Computed values

Calculations on the gas-phase dissociation IrCp(CO)(thf)⁻ (in loosely held pieces) → IrCp(thf)⁻ (as loosely held pieces) + CO (thf: tetrahydrofuran) with ωB97M-V//ωB97X-D3(BJ) (remark: not checked against measurements; a ground state's spin is unsure) yield a dissociation energy at 0 K of 3.27 eV.

Calculations on P<sub>O</sub> in beta-gallium sesquioxide (O site with 4 Ga ligands, mean bond length 2.01 Å, net spin moment 1 μB when the charge is +4 and 0 μB when it is +3) with DFT-HSE06 (remark: it has rearranged away from the named sites; one charge is never the lowest (negative U); the same atoms are lower as another defect; an unsure charge correction) yield a mass-weighted displacement ΔQ between the charge states (+4/+3) of 7.19 amu^½ Å and a largest displacement of an atom between the charge states (+4/+3) of 0.78 Å.

Calculations on (10-10) cleavage through a layer of interstitial C in TaN (tantalum(III) nitride) (P-6m2) (WC-type lattice, C density 2.95 nm⁻² or 1 in 4 primitive plane cells, charge-neutral cell, cut between atomic layers 1.70 Å apart, exposing N on one side and Ta on the other) with DFT-r2SCAN (remark: r2SCAN probably overstates the clean faces' magnetism) yield a rigid separation energy (at a rigid opening of 2.2 Å) of 5.237 J/m² and a rigid separation energy (rigidly separated, far apart) of 5.417 J/m².

With PBEsol ΔSCF on r²SCAN+rVV10 geometries, we obtain for a C atom (in C4F6; bonded to 2 C and F) of reacted hexafluorobutadiene (inserted into a surface Ge-Si bond) on dimerized (100) face of Si<sub>0.5</sub>Ge<sub>0.5</sub>, each dimer carrying OH on its silicon atom and H on its germanium atom, with the OH groups zigzagging from side to side along the row (adsorbed at an areal density of 0.82/nm²) (remark: not checked against measurements; one random arrangement of the alloy; other products may be lower; less sure, as electrons probably drifted into a level that the hole pulls down) a core-level C 1s binding-energy shift (relative to C bonded to 2 C and F in gaseous C4F6) of -2.05 eV.

With DFT-HSE06, we obtain for a nearest-neighbor Fe<sub>Ga</sub>–O<sub>N</sub> pair in GaN (gallium mononitride) (charge 0, spin 2, about Cs symmetry, nucleus: N with 3 Ga at 1.90 to 1.92 Å and 1 Fe at 2.07 Å, 2.07 Å from the atom with the most spin) a net p spin on the atom (in its PAW sphere) of 0.021 electrons.

With DFT-PBEsol, we obtain for polar orthorhombic (Pca21) ZrO2 with Tm on 6.25% of the cation sites and compensating vacancies on 1.56% of the O sites (stress-free, one quasi-random Zr30Tm2O63 cell, single domain, axis 1 the long one and 3 along the polarization as counted from fluorite) (remark: not checked against measurements) an elastic constant C11 of 349 GPa, an elastic constant C22 of 364 GPa, an elastic constant C33 of 360 GPa, an elastic constant C23 of 125 GPa, an elastic constant C13 of 114 GPa and an elastic constant C12 of 145 GPa.

With DLPNO-CCSD(T)/CBS//B3LYP-D4 plus ωB97M-V/SMD solvation, we obtain for Si–H bond breaking in the silicon cluster model SiH<sub>2</sub>(SiH<sub>3</sub>)–H by the F⁻ anion and NH<sub>4</sub>⁺ cation in aqueous solution (associative reaction path, 1 M etchant as a preformed complex, 3 added explicit waters) (remark: this method missed its lab check) a Gibbs energy barrier at 25 °C (largest rise from the reactants or any minimum reached first) of 98.8 kJ/mol and a log10 of the Eyring rate per bond in s⁻¹ (25 °C, 1 mol/L of preassociated etchant) of -4.5.

Calculations on the reaction Sn* + F* + NH3(g) → Sn(NH2)* + HF(g) at a top Sn atom (originally bonded to 5 O and 1 F) on fluorinated rutile SnO<sub>2</sub>(110) (9.3 F/nm²) (periodic surface cell, 1.29 nm² in area) with RPBE//r²SCAN+rVV10 (remark: not checked against measurements; a state may be metastable; sensitive to the slab's thickness) yield a reaction energy of the ligand's uptake of 0.43 eV.